We ran GGA-PBEsol on neutral gallium on the indium site in rhombohedral ordered In₀.₅Ga₀.₅P₀.₅Sb₀.₅ (R3m) ((0001) biaxial strain ε = -0.75% (indexed on the ordered crystal's axes), 28 atoms per cell) and found that its average displacement of first-nearest-neighbor atoms away from the defect site is -0.137 angstrom and its greatest distance moved by any host atom is 0.139 angstrom.